First-principles data

PBEsol run on sodium scandium tungsten oxide NaScW2O8 in #164 finished: elastic constant C33 = 42.89 GPa, elastic constant C44 = 7.08 GPa, median energy of the optical transitions = 7.448 eV, Poisson's ratio (Hill average) = 0.357, longitudinal speed of sound in a polycrystal = 3.545 km/s, transverse speed of sound in a polycrystal = 1.670 km/s
DD-r²SCANH run on AsOF in #9 finished: calculated smallest direct gap = 7.518 eV
BEEF-vdW run on intermetallic FeCu2 in #11, in the unit cell of FeIr2 finished: density of states within about 0.4 eV of the Fermi level = 1.036 states/eV per atom, largest spin moment on one atom = 2.813 μB
PBEsol run on titanium indium oxide Ti6In2O in #164, C2/m before relaxation finished: volume = 15.7 Å³/atom
LDA run on ordered Ba0.25Sr0.75Se0.25Te0.75 in #38 (remark: doubtful) finished: mean electron effective mass = 0.32 m_e
HSE12 run on ordered InGaS0.5Se2.5 in #164 (remark: doubtful) finished: calculated smallest direct gap = 0.943 eV
PET-MAD-S 1.6 (machine-learned potential) run on Cd2PbSiAs4 in #121 finished: elastic constant C44 = 35.23 GPa, Poisson's ratio (Hill average) = 0.308, longitudinal speed of sound in a polycrystal = 3.901 km/s, transverse speed of sound in a polycrystal = 2.053 km/s, elastic Debye temperature = 228.2 K
r2SCAN run on Ta3W2 in C2/m finished: density of states within about 0.2 eV of the Fermi level = 0.813 states/eV per atom, shear modulus (Hill average) = 73.87 GPa, Young's modulus (Hill average) = 201.3 GPa, Poisson's ratio (Hill average) = 0.362, longitudinal speed of sound in a polycrystal = 4.391 km/s, transverse speed of sound in a polycrystal = 2.040 km/s; vs experimental value: Ta0.6W0.4 (alloy, Im-3m): Young's modulus = 290 GPa (polycrystal, powder metallurgy, read from smoothed curve)
optB88-vdW run on zinc telluride in #160 finished: bulk modulus = 53 GPa; vs experimental value: ZnTe (F-43m): bulk modulus = 50.9 GPa
PBEsol run on ordered Rb0.5K0.5Br0.5I0.5 in #123, +1.6% biaxial strain parallel to (110) finished: energy relative to the unstrained cell = 1.973 meV/atom, mean in-plane stress, positive in tension = 0.470 GPa
v2-sregTM run on Fe4Co4PtNi in Amm2, at 15 GPa finished: net magnetic moment = 1.73 μB/atom
LDA run on intermetallic TiWIr6 in #187 finished: calculated band gap = 0.00 eV